When La2N2S (C2/c, #15) is calculated with DFT (r2SCAN), the per-axis rms displacement of La atoms from equilibrium at 0 K is 0.034 Å, the per-axis rms displacement of N atoms from equilibrium at 0 K is 0.059 Å and the per-axis rms displacement of S atoms from equilibrium at 0 K is 0.051 Å.
When CuO (I4/m, #87) is calculated with DFT (r2SCAN), the per-axis rms displacement of Cu atoms from equilibrium at 0 K is 0.041 Å and the per-axis rms displacement of O atoms from equilibrium at 0 K is 0.055 Å.
When Ga2S3 (I41md, #109) is calculated with r²SCAN+rVV10, the per-axis rms displacement of Ga atoms from equilibrium at 0 K is 0.045 Å and the per-axis rms displacement of S atoms from equilibrium at 0 K is 0.056 Å.
When BeSiAsP (I212121) is calculated with DFT (r2SCAN), the per-axis rms displacement of Be atoms from equilibrium at 0 K is 0.066 Å, the per-axis rms displacement of Si atoms from equilibrium at 0 K is 0.046 Å, the per-axis rms displacement of As atoms from equilibrium at 0 K is 0.038 Å and the per-axis rms displacement of P atoms from equilibrium at 0 K is 0.046 Å.
When SrIn2N2 (P63/mmc, #194) is calculated with DFT (r2SCAN), the per-axis rms displacement of Sr atoms from equilibrium at 0 K is 0.038 Å, the per-axis rms displacement of In atoms from equilibrium at 0 K is 0.035 Å and the per-axis rms displacement of N atoms from equilibrium at 0 K is 0.056 Å.
We ran r²SCAN+U on Cs2KMnF6 (I4/mmm, #139) and found that its per-axis rms displacement of Cs atoms from equilibrium at 0 K is 0.047 Å, its per-axis rms displacement of K atoms from equilibrium at 0 K is 0.055 Å, its per-axis rms displacement of Mn atoms from equilibrium at 0 K is 0.042 Å and its per-axis rms displacement of F atoms from equilibrium at 0 K is 0.074 Å.
When AgCu2TaSe4 (P-42m, #111) is calculated with r²SCAN+rVV10, the per-axis rms displacement of Ag atoms from equilibrium at 0 K is 0.050 Å, the per-axis rms displacement of Cu atoms from equilibrium at 0 K is 0.050 Å, the per-axis rms displacement of Ta atoms from equilibrium at 0 K is 0.031 Å and the per-axis rms displacement of Se atoms from equilibrium at 0 K is 0.043 Å.
We ran DFT (r2SCAN) on Y3Sb5O12 (I-43m) and found that its per-axis rms displacement of Y atoms from equilibrium at 0 K is 0.037 Å, its per-axis rms displacement of Sb atoms from equilibrium at 0 K is 0.034 Å and its per-axis rms displacement of O atoms from equilibrium at 0 K is 0.059 Å.
We ran DFT (r2SCAN) on CaZn2F6 (P-31m, #162) and found that its per-axis rms displacement of Ca atoms from equilibrium at 0 K is 0.048 Å, its per-axis rms displacement of Zn atoms from equilibrium at 0 K is 0.044 Å and its per-axis rms displacement of F atoms from equilibrium at 0 K is 0.065 Å.
We ran DFT (r2SCAN) on gamma-Y2Si2O7 (P21/c, #14) and found that its per-axis rms displacement of Y atoms from equilibrium at 0 K is 0.036 Å, its per-axis rms displacement of Si atoms from equilibrium at 0 K is 0.040 Å and its per-axis rms displacement of O atoms from equilibrium at 0 K is 0.058 Å.
We ran DFT (r2SCAN) on Na6WP4 (P63mc, #186) and found that its per-axis rms displacement of Na atoms from equilibrium at 0 K is 0.073 Å, its per-axis rms displacement of W atoms from equilibrium at 0 K is 0.032 Å and its per-axis rms displacement of P atoms from equilibrium at 0 K is 0.056 Å.
When Ag3Cr(NH3)6(CN)6·2H2O (P-1, #2) is calculated with r²SCAN+rVV10, the per-axis rms displacement of Ag atoms from equilibrium at 0 K is 0.059 Å, the per-axis rms displacement of Cr atoms from equilibrium at 0 K is 0.048 Å, the per-axis rms displacement of C atoms from equilibrium at 0 K is 0.079 Å, the per-axis rms displacement of O atoms from equilibrium at 0 K is 0.086 Å, the per-axis rms displacement of N atoms from equilibrium at 0 K is 0.081 Å and the per-axis rms displacement of H atoms from equilibrium at 0 K is 0.159 Å.
When BaVO3Cl (Pnma) is calculated with DFT (r2SCAN), the per-axis rms displacement of Ba atoms from equilibrium at 0 K is 0.040 Å, the per-axis rms displacement of V atoms from equilibrium at 0 K is 0.041 Å, the per-axis rms displacement of O atoms from equilibrium at 0 K is 0.062 Å and the per-axis rms displacement of Cl atoms from equilibrium at 0 K is 0.059 Å.
When Al2(CN2)3 (R-3c) is calculated with DFT (r2SCAN), the per-axis rms displacement of Al atoms from equilibrium at 0 K is 0.046 Å, the per-axis rms displacement of C atoms from equilibrium at 0 K is 0.054 Å and the per-axis rms displacement of N atoms from equilibrium at 0 K is 0.057 Å.
When Ba2Ta2O7 (Cmcm) is calculated with DFT (r2SCAN), the per-axis rms displacement of Ba atoms from equilibrium at 0 K is 0.037 Å, the per-axis rms displacement of Ta atoms from equilibrium at 0 K is 0.027 Å and the per-axis rms displacement of O atoms from equilibrium at 0 K is 0.057 Å.
When Ba (Im-3m) is calculated with DFT (r2SCAN), the per-axis rms displacement of Ba atoms from equilibrium at 0 K is 0.053 Å.
We ran r²SCAN+rVV10 on Na3Sr3GaP4 (P63mc) and found that its per-axis rms displacement of Na atoms from equilibrium at 0 K is 0.076 Å, its per-axis rms displacement of Sr atoms from equilibrium at 0 K is 0.045 Å, its per-axis rms displacement of Ga atoms from equilibrium at 0 K is 0.043 Å and its per-axis rms displacement of P atoms from equilibrium at 0 K is 0.054 Å.
We ran DFT (r2SCAN) on Ca2HfZrO6 (P21/c) and found that its per-axis rms displacement of Ca atoms from equilibrium at 0 K is 0.049 Å, its per-axis rms displacement of Hf atoms from equilibrium at 0 K is 0.027 Å, its per-axis rms displacement of Zr atoms from equilibrium at 0 K is 0.032 Å and its per-axis rms displacement of O atoms from equilibrium at 0 K is 0.058 Å.
When NiGeO3 (R-3, #148) is calculated with r²SCAN+U, the per-axis rms displacement of Ni atoms from equilibrium at 0 K is 0.038 Å, the per-axis rms displacement of Ge atoms from equilibrium at 0 K is 0.032 Å and the per-axis rms displacement of O atoms from equilibrium at 0 K is 0.049 Å.
We ran r²SCAN+rVV10 on CsYCdTe3 (Cmcm, #63) and found that its per-axis rms displacement of Cs atoms from equilibrium at 0 K is 0.051 Å, its per-axis rms displacement of Y atoms from equilibrium at 0 K is 0.044 Å, its per-axis rms displacement of Cd atoms from equilibrium at 0 K is 0.046 Å and its per-axis rms displacement of Te atoms from equilibrium at 0 K is 0.042 Å.
We ran DFT (r2SCAN) on SrZrWO6 (P-31c, #163) and found that its per-axis rms displacement of Sr atoms from equilibrium at 0 K is 0.043 Å, its per-axis rms displacement of Zr atoms from equilibrium at 0 K is 0.039 Å, its per-axis rms displacement of W atoms from equilibrium at 0 K is 0.031 Å and its per-axis rms displacement of O atoms from equilibrium at 0 K is 0.058 Å.
We ran r²SCAN+rVV10 on CuGa3As2Te2 (P-4m2, #115) and found that its per-axis rms displacement of Cu atoms from equilibrium at 0 K is 0.050 Å, its per-axis rms displacement of Ga atoms from equilibrium at 0 K is 0.044 Å, its per-axis rms displacement of As atoms from equilibrium at 0 K is 0.041 Å and its per-axis rms displacement of Te atoms from equilibrium at 0 K is 0.038 Å.
When ZnSe2O5 (Pbcn, #60) is calculated with DFT (r2SCAN), the per-axis rms displacement of Zn atoms from equilibrium at 0 K is 0.045 Å, the per-axis rms displacement of Se atoms from equilibrium at 0 K is 0.039 Å and the per-axis rms displacement of O atoms from equilibrium at 0 K is 0.064 Å.
When SCl2 (P212121) is calculated with r²SCAN+rVV10, the per-axis rms displacement of S atoms from equilibrium at 0 K is 0.066 Å and the per-axis rms displacement of Cl atoms from equilibrium at 0 K is 0.072 Å.